Calculated properties

Crystal	Case	Theory	Remark	Result
amorphous HfO2 with 6.7 OH per nm²	reaction MeSH → SMe* + H* (by S-H scission; MeSH = methanethiol), 1.19 nm² cell	ωB97M-V//r2SCAN+rVV10	r2SCAN+rVV10 missed its lab check on barriers; one patch of a glass that a learned potential made; other bonds change too	activation energy from the adsorbed state 0.60 eV; E_TS relative to the separated reactants -0.29 eV
amorphous SiO2 with 4.1 OH per nm²	etch step (*O)2SiF(OH) + HF(g) + NH3(g) → (*O)SiF2(OH) + *OH + NH3(g) (HF breaking the Si-O back bond, with NH3 as the proton's relay), at a site where one Si atom starts bonded to F at 1.59, O at 1.59, O at 1.61, O at 1.63 Å, 1.45 nm² cell	HSE06-D3(BJ)//r2SCAN+rVV10	r2SCAN+rVV10 missed its lab check on barriers; one patch of a glass that a learned potential made; one site of one small amorphous model; the reference surface relaxed to a lower form; the surface is metastable, as it has a lower form	activation barrier relative to the adsorbed state 0.56 eV; transition state energy with respect to the separated reactants -0.91 eV; E_a,rev (from an intermediate) 0.33 eV
Si(100)-(2×1) slab, one OH plus one H per dimer, every OH on the same row side	etch step (*Si)2(*SiH)Si(OH) + HBr(g) → (*Si)2SiBr(OH) + *SiH2 (HBr breaking the Si-Si dimer bond), 1.18 nm² cell	RPBE//r2SCAN+rVV10	r2SCAN+rVV10 missed its lab check on barriers	activation barrier relative to the adsorbed state 1.17 eV; transition state energy with respect to the separated reactants 1.08 eV; energy barrier for the back reaction 1.32 eV
NH₂/H-terminated AlN(101̄0), with one NH₂ per surface Al and one H per surface N	reaction N-AlCl2* + N2H4 → N-AlCl(NHNH2)* + HCl (co-reactant's ligand exchange; following N-H* + AlCl3 → N-AlCl2* + HCl; the grafted Al is bonded to one N and two NH2 of the surface), 0.93 nm² cell	HSE06-D3(BJ)//r2SCAN+rVV10	r2SCAN+rVV10 missed its lab check on barriers; a higher saddle may lie on the way	activation barrier relative to the adsorbed state 0.95 eV; E_TS relative to separated reactants 0.28 eV; reverse reaction barrier measured from an intermediate 0.71 eV; maximum uphill energy along the full pathway through desorption, from any state to any later one 2.03 eV
fluorinated anatase TiO2(101), with 5.2 terminal F and 5.2 bridging F per nm²	etch step *TiF2 + *O + HF(g) + HF(g) → *TiF2-F + *O-H + HF(g) (HF splitting its H-F bond over TiF2 and O, with a second HF as the proton's relay), 1.16 nm² cell	HSE06-D3(BJ)//r2SCAN+rVV10	not checked against measurements	activation barrier relative to the adsorbed reactants 1.47 eV; TS energy relative to isolated reactants 0.90 eV; reverse barrier height measured from the adsorbed product state 0.47 eV
otherwise H-capped (2×2) InN(0001) bearing adatoms of nitrogen	reaction NH2* + H* → NH3(g) (recombinative desorption) at an adatom and the nearest rest atom (N-H and In-NH2), 1.30 nm² cell	rev-vdW-DF2//r2SCAN+rVV10	r2SCAN+rVV10 missed its lab check on barriers	activation energy E_a 1.69 eV; activation energy of the reverse reaction starting from the adsorbed products 0.29 eV
β-Si₃N₄(0001) with OH and NH coverages of 6.0 and 6.0 nm⁻²	etch step (*N)2(*NH)SiF + HCl(g) → (*N)2SiClF···*NH2 (HCl adding across the Si-N back bond (to *NH)), 1.50 nm² cell	HSE06-D3(BJ)//r2SCAN+rVV10 with a CCSD(T) cluster correction	r2SCAN+rVV10 missed its lab check on barriers; the surface is metastable, as it has a lower form	activation barrier relative to the adsorbed reactants 1.22 eV; TS energy relative to isolated reactants 1.00 eV; energy barrier for the reverse reaction, starting from an intermediate 0.33 eV; overall activation barrier ΔE‡ (largest uphill difference between any state and a subsequent one) 1.22 eV
amorphous Al₂O₃ with 7.2×10¹⁴ OH/cm²	reaction phenol → OPh* + H* (by O-H scission), 1.11 nm² cell	optB88-vdW//r2SCAN+rVV10	r2SCAN+rVV10 missed its lab check on barriers; a lower path may exist; includes a surface proton's move; one patch of a glass that a learned potential made; the slab has a lower form	activation energy from the adsorbed state 0.81 eV
W(110) with 3.5×10¹⁴ Cl/cm² on its terrace	etch step *WOCl2 + *Cl → WOCl3(g) (the W is an adatom, and takes Cl from the terrace), 1.13 nm² cell	rev-vdW-DF2//r2SCAN+rVV10	not checked against measurements; a higher saddle may lie on the way	energy barrier 0.54 eV
clean TiN (100) facet	reaction MoCl5 → MoCl4* + Cl* at a full inhibitor layer of hexafluoroacetylacetone (enol) (bound by Hhfac → C5HO2F6* + ½ H2; 2.8 per nm²), 1.78 nm² cell	r2SCAN+rVV10	not checked against measurements; an unconfirmed saddle; the adsorbed precursor is ionized, so this holds only at about one per cell	activation energy from the adsorbed state 0.81 eV
hydrogen-passivated silicon (001) 2×1 surface with one Ga neighbour in the top layer, at the nearest equivalent site not bonded to the reaction site	reaction H* + H* → H2(g) (recombinative desorption) at neighbouring atoms of two dimers in one row (Si-H and Si-H), no H on Ga, 2.36 nm² cell	HSE06-D3(BJ)//r2SCAN+rVV10	r2SCAN+rVV10 missed its lab check on barriers	activation energy E_a 2.29 eV; activation energy of the reverse reaction starting from the adsorbed products 0.05 eV; maximum uphill energy along the full pathway through desorption, from any state to any later one 2.32 eV
clean Si(001)-(2×1)	reaction SiH4(g) → SiH3* + H* (dissociative adsorption; SiH3 goes to the C atom and H to the Si atom) at the two atoms of one dimer (bare Si and bare C), 2.36 nm² cell	HSE06-D3(BJ)//r2SCAN+rVV10	r2SCAN+rVV10 missed its lab check on barriers	activation barrier relative to the adsorbed state 0.04 eV; E_TS relative to separated reactants -0.40 eV; activation energy for the back reaction 2.02 eV; E_a,overall (largest energy increase from any state to a later one) 0.04 eV
a-InGaZnO₄ surface, OH coverage 6.9 nm⁻²	reaction O-Si(SiCl3)Cl2* + H2O → O-Si(SiCl3)Cl(OH)* + HCl (co-reactant's ligand exchange; following O-H* + Si2Cl6 → O-Si(SiCl3)Cl2* + HCl; the grafted Si is bonded to one O of the surface; SiCl3 = trichlorosilyl), 1.16 nm² cell	r2SCAN+rVV10	this method missed its lab check on barriers; one patch of a glass that a learned potential made	E_a from an intermediate 0.95 eV; E_TS relative to separated reactants -0.07 eV; reverse reaction barrier measured from an intermediate 0.66 eV; maximum uphill energy along the full pathway through desorption, from any state to any later one 0.95 eV
Si0.5Ge0.5(100), with OH on each dimer's Si and H on its Ge, on alternate sides of the row	etch step (*Ge)2(*GeH)Si(OH) + HF(g) + H2O(g) → (*Ge)2(*GeH)SiF + H2O(g) + H2O(g) (HF replacing OH, with H2O as the proton's relay), at the Si that starts bonded to O at 1.66, Ge at 2.39, Ge at 2.39 and Ge at 2.46 Å, whose 1.66 Å bond breaks, 1.22 nm² cell	HSE06-D3(BJ)//r2SCAN+rVV10 with a ωB97M-V cluster correction	r2SCAN+rVV10 missed its lab check on barriers; one random arrangement of the alloy; the saddle covers only part of the step	activation barrier relative to the adsorbed reactants 0.63 eV; TS energy relative to isolated reactants -0.53 eV; reverse barrier height measured from the adsorbed product state 0.63 eV; largest forward energy span between any two states of the reaction profile, including desorption 0.80 eV
clean Cu(111) surface	reaction SiMe(NMe2)3 → C7H20N3Si* + H* (by C-H scission; SiMe(NMe2)3 = tris(dimethylamino)(methyl)silane), 0.88 nm² cell	optB88-vdW//r2SCAN+rVV10	r2SCAN+rVV10 missed its lab check on barriers	activation energy from the adsorbed state 0.79 eV; E_TS relative to the separated reactants 0.01 eV
clean Mo(110) surface	reaction tBuCOOH → C5H9O* + O* + H* (in which further bonds part too; tBuCOOH = pivalic acid), 1.12 nm² cell	r2SCAN+rVV10	this method missed its lab check on barriers	activation energy from the adsorbed state 0.51 eV; E_TS relative to the separated reactants -1.66 eV
H-covered InP(001)-2×2	reaction GaCH3(g) + H* → GaH(CH3)* (insertion in a surface bond) at a surface P atom, one H on each dimer, 1.39 nm² cell	RPBE//r2SCAN+rVV10	not checked against measurements	activation barrier relative to the adsorbed state 0.36 eV; E_TS relative to separated reactants 0.33 eV; activation energy for the back reaction 1.20 eV
pristine C54-TiSi₂(001)	reaction AcOH → C2H3O2* + H* (by C-H scission; AcOH = acetic acid), 1.57 nm² cell	RPBE//r2SCAN+rVV10	r2SCAN+rVV10 missed its lab check on barriers; includes a rearrangement of the surface; the slab has a lower form	activation energy from the adsorbed state 1.44 eV
Ge(110), with one H on each top Ge atom	etch step (*Ge)(*GeH)GeF2 + HF(g) → (*Ge)GeF3 + *GeH2 (HF breaking the Ge-Ge chain bond; once the site has reacted with 1 HF), 1.36 nm² cell	rev-vdW-DF2//r2SCAN+rVV10	r2SCAN+rVV10 missed its lab check on barriers	activation barrier relative to the adsorbed reactants 1.48 eV; TS energy relative to isolated reactants 1.14 eV; energy barrier for the reverse reaction 0.99 eV
Ti(0001) with 3.4 Br per nm² on its terrace	etch step *TiBr + *Br → TiBr2(g) (the Ti is an adatom, and takes Br from the terrace), 1.19 nm² cell	r2SCAN+rVV10	not checked against measurements; a higher saddle may lie on the way; r2SCAN+rVV10's magnetism here may be an artefact	energy barrier 0.10 eV; E_a,rev (from the adsorbed products) 0.09 eV
LaF3(0001)	ligand transfer F* + SiCl(CH3)3 → Cl* + SiF(CH3)3, which hands Cl to a top La atom (originally bonded to 9 F), 1.33 nm² cell	r2SCAN+rVV10	this method missed its lab check on barriers	activation barrier relative to the adsorbed state 0.72 eV; transition state energy with respect to the separated reactants 0.09 eV; E_a,rev (from the adsorbed products) 0.39 eV
amorphous SiBCN with 8% H (modelled as Si28B24N54C8H10)	reaction B-N + NH3 → B-NH2 + H-N of one molecule with one B-N bond, at one 1.58 Å bond picked as typical, with the attacked B bonded to 3 N, and the leaving N to 3 B and 1 Si at angles of 103°, 106° and 136° to the bond	r2SCAN on r2SCAN+rVV10 geometries	barely checked against measurements; the glass is a bond-switching model; other bonds change too; this glass's gap and easiest reactions may be those of defects; probably about 0.2 eV too low, to judge by coupled cluster on molecules; includes the molecule's move from another atom, where it may react more easily	E_TS − E(lowest state of the molecule beside the bond) 2.11 eV
amorphous Si₂N₂O surface model with NH₂, OH and NH groups at respective areal densities of 1.7, 3.4 and 3.4 nm⁻²	reaction N-H* + B2H6 → N-B2H5* + H2, 1.18 nm² cell	optB88-vdW//r2SCAN+rVV10	r2SCAN+rVV10 missed its lab check on barriers; a lower path may exist; its edge-sharing tetrahedra may be unusually reactive; one patch of a glass that a learned potential made; other bonds change too; the slab has a lower form	activation energy from the adsorbed state 1.34 eV; E_TS relative to the separated reactants 0.89 eV; greatest barrier out of a local minimum on the reaction path 1.43 eV